First-principles data

formula & space group & case & theory & remark & result \\
\hline
SnNb2O6 & C2/c & -3.6% uniaxial strain along [100] & r2SCAN & - & hole effective mass m_h* harmonically averaged over directions 0.875 m₀; E_strained − E_unstrained 8.126 meV per atom; uniaxial stress (+ tensile, − compressive) -5.315 GPa \\
Bi1 Na1 Rb2 & P6_3/mmc & - & r2SCAN & - & hole effective mass m_h* harmonically averaged over directions 0.661 m₀; polycrystalline shear modulus in the Voigt-Reuss-Hill approximation 7.83 GPa; VRH Young's modulus 19.37 GPa; c11 25.57 GPa; c12 7.92 GPa \\
Bi2 K1 Nb1 O6 & R3 & - & r2SCAN & doubtful & hole effective mass m_h* harmonically averaged over directions 2.327 m₀ \\
Ga1 In1 Na2 S4 & Amm2 & - & r2SCAN & doubtful & hole effective mass m_h* harmonically averaged over directions 1.678 m₀ \\
Al5 Cu1 S2 Se6 & R3m & - & r2SCAN & - & hole effective mass m_h* harmonically averaged over directions 0.880 m₀ \\
C10H6B2F4N4 & C2/m & under an applied pressure of 6 GPa & r2SCAN+rVV10 & - & hole effective mass m_h* harmonically averaged over directions 4.269 m₀ \\
In3Al3P2As4 & P3m1 & +1.5% biaxial strain in the (0001) plane & PBEsol & - & hole effective mass m_h* harmonically averaged over directions 0.131 m₀; E_strained − E_unstrained 4.615 meV per atom; mean in-plane stress σ_∥ (positive = tensile) 1.984 GPa \\
Br2 I1 Sc1 & C2/m & - & r2SCAN+D3(BJ) & - & hole effective mass m_h* harmonically averaged over directions 0.745 m₀; polycrystalline shear modulus in the Voigt-Reuss-Hill approximation 8.08 GPa; VRH Young's modulus 20.66 GPa; Voigt-Reuss-Hill Poisson ratio ν_VRH 0.279 \\